DFT results

r2SCAN + SOC gives hexagonal Ir2 Mg1 (space group P6₃/mmc, No. 194) (r2SCAN-relaxed structure) a mean Fermi velocity of 3.83 ×10⁵ m/s.
B2GP-PLYP-D3(BJ)//ωB97X-D3(BJ) predicts that the gas-phase DEA reaction e⁻ + AlI → Al + I⁻ (remark: not checked against measurements) has a thermochemical threshold energy at 0 K of 0.79 eV.
PBE0-D3(BJ)//ωB97X-D3(BJ) gives the dissociation of NiOF into NiF and O in the gas phase (remark: not checked against measurements) a bond dissociation energy at 0 K of 3.98 eV.
rev-vdW-DF2 gives Hf(NH₂)Cl₄ adsorbed on the Hf/N-terminated HfN(100) surface (remark: this method missed its lab check; the program warned about an electronic state) a formation energy (against Hf(s), HCl(g), NH3(g) and H2(g)) of -11.25 eV.
LAK on r2SCAN geometries gives an O atom (bonded to 3 In and 1 Zn; 2.79 Å from the defect) at interstitial H (charge -1; as a hydroxyl; nearest metals Ga at 2.5 Å, In at 2.6 Å, In at 2.8 Å, In at 2.8 Å and In at 3.1 Å) in low-density amorphous structure of InGaZnO₄ at 5.24 grams per cubic centimetre (remark: such values missed their lab check; a learned potential made the glass; metals trap two of the electrons, and in HSE06 such forms are almost never as stable as charge +1) a quadrupole coupling C_Q of ¹⁷O of 2.51 MHz.
r2SCAN+rVV10 gives cluster of 6 Ti atoms on Al(111) (minimum-energy piled-up or vertical arrangement) a shortest Ti-Ti distance within the cluster of 2.46 Å, a shortest distance to a surface Al atom of 2.57 Å, a net Hirshfeld spin moment on the cluster of 7.1 μB and an adhesion energy against the free cluster frozen in this shape (positive if bound) of 11.37 eV.
ωB97M-V/C-PCM//B3LYP-D4 with no outer waters and a literature proton hydration energy predicts that the aqueous equilibrium [VO3(OH)]²⁻ ⇌ [VO4]³⁻ + H⁺ (remark: the same calculation in ωB97M-V/SMD missed its lab check) has a pKa at 25 °C of 34.3.
PBE0-D3(BJ)//ωB97X-D3(BJ) gives the InF₃⁺ + InF₃ + 2e⁻ product channel of electron collisions with (InF₃)2 in the gas phase (remark: not checked against measurements) a thermochemical threshold energy at 0 K of 14.73 eV.
DFT (r2SCAN) gives Cd on Ga's site in wurtzite GaN (space group P63mc) (charge -1) a distance from Cd to N (the 4 nearest N) of 2.18 Å and a stretching force constant between Cd and N (the 4 nearest N) of 7.1 eV/Å².
hybrid DFT (HSE06) predicts that Mo on Hf's site in monoclinic HfO2 (space group P21/c) (charge -1, spin 3/2, about C1 symmetry, nucleus: O with 2 Hf at 2.02 to 2.10 Å and 1 Mo at 2.11 Å, 2.11 Å from the atom with the most spin) has an isotropic ¹⁷O hyperfine coupling a of 2.35 MHz, an axial ¹⁷O hyperfine coupling b (A∥ = a + 2b) of 1.33 MHz, a quadrupole coupling eQVzz/h of ¹⁷O of -2.07 MHz, a field-gradient asymmetry η of 0.54, a net spin on the atom (in its Voronoi cell) of 0.070 electrons and a net s spin on the atom (in its PAW sphere) of -0.001 electrons.
DD-r2SCAN predicts that interstitial Au in 4H-SiC (space group P63mc) (net spin 0 μB at charge +1 and 1 μB at charge 0, in a metastable form at charge +1) (remark: one charge is never the lowest (negative U); such values missed their lab check) has an emission width at 0 K (electron capture at charge +1) of 0.35 eV and an emission width at 0 K (hole capture at charge 0) of 0.33 eV.
hybrid DFT (HSE06) gives Sn on Sb's site in rhombohedral Sb2Te3 (space group R-3m) a distance from the Sn atom to its nearest neighbour, Te (charge -1) of 3.05 Å and a displacement of the Sn atom from the lattice site (charge -1) of 0.04 Å.
harmonic transition-state theory on optB88-vdW//rev-vdW-DF2 predicts that CH₂NCH(ads) → CH₂N(ads) + CH(ads) on Si-terminated t-MoSi₂(112) (remark: the same calculation in rev-vdW-DF2 missed its lab check on barriers; the surface itself rearranges) has a log10 of the forward rate constant in s⁻¹ (200 °C) of -0.5, a log10 of the forward rate constant in s⁻¹ (300 °C) of 1.9, a log10 of the forward rate constant in s⁻¹ (400 °C) of 3.6 and a log10 of the backward rate constant in s⁻¹ (300 °C, per site at unit coverages) of -4.0.
r2SCAN+rVV10 predicts that S substituting for Si at the coincidence interface of C54 TiSi2(001) with two sheets of graphene (most stable site, one solute atom per 0.59 nm², matched at 1:4 surface cells, rotated by 0.1°, graphene strained by -2.8% and -3.4%, with a the shortest axis and c the longest) (remark: an idealized interface, with no sites tried inside the graphene) has a shortest S-Si distance from the solute of 2.29 Å, a shortest S-Ti distance from the solute of 2.39 Å, a shortest S-C distance from the solute of 3.14 Å, a Bader charge of the S solute of -1.25 e and a Voronoi volume of the S solute of 18.7 Å³.
r2SCAN ΔSCF on r2SCAN+rVV10 geometries predicts that an O atom (in OH; bonded to H, and to Al of the surface) of reacted H2O (split into OH (on Al) and H (on N)) on bare AlN(10-10) (coverage 1.08 per nm²) (remark: its lab check passed, but had no case like this; other products may be lower) has a core-level O 1s binding energy (from the vacuum level of the adsorbate-free surface, calibrated to one measured line) of 535.62 eV.
ωB97M-V/SMD//B3LYP-D4 predicts that the aqueous oxidation of the Si-Ge bond of SiH(GeH3)(SiH3)-GeH3 (a cluster model of SiGe) by H2O2 (3 further explicit waters, etchant at 1 mol/L, multistep oxidation) (remark: this method missed its lab check; ωB97M-V's barriers for Ge and SiGe are far above those from measured etch rates) has a gas-phase electronic part of the Gibbs energy barrier at 25 °C of 63.7 kJ/mol, a continuum solvation part of the Gibbs energy barrier at 25 °C of 21.0 kJ/mol, a zero-point part of the Gibbs energy barrier at 25 °C of -2.0 kJ/mol, a thermal enthalpy part of the Gibbs energy barrier at 25 °C of -2.5 kJ/mol and an entropic (-TΔS) part of the Gibbs energy barrier at 25 °C of 59.6 kJ/mol.